Formula & Space group & Case & Functional & Remark & Transition level above valence band (-1/-2) [eV] & Transition level above valence band (-2/-3) [eV] \\
\hline
ZnTe & F-43m, no. 216 & pair made of a phosphorus-for-tellurium substitution and a missing zinc atom & r²SCAN & P_Te–v_Zn can rearrange into a lower defect & 0.31 & 1.36 \\